When the surface reaction MoO(OH)(ads) + H(ads) → MoO(ads) + H$_{2}$O(ads) on Mo(111) is calculated with RPBE//rev-vdW-DF2 (remark: the saddle is only one stage's, and another may be higher; DFT didn't follow the whole path), the barrier height from the separately adsorbed reactants is 2.03 eV.
We ran rev-vdW-DF2 on the surface reaction CH$_{3}$C(ads) + O(ads) → CH$_{2}$C(ads) + OH(ads) on Ru(10$\bar{1}$1) (remark: this method missed its lab check) and found that its barrier height from the separately adsorbed reactants is 1.48 eV.
We ran rev-vdW-DF2 on the surface reaction CH$_{3}$CH$_{2}$C(O)CHCHC(ads) + O(ads) → CH$_{3}$CHC(O)CHCHC(ads) + OH(ads) on Rh(211) (remark: this method missed its lab check) and found that its barrier height from the separately adsorbed reactants is 1.05 eV.
When the surface reaction BF* + H* → HF* + B* on the Ir(211) surface is calculated with optB88-vdW//rev-vdW-DF2 (remark: the same calculation in rev-vdW-DF2 missed its lab check), the barrier height from the separately adsorbed reactants is 1.99 eV.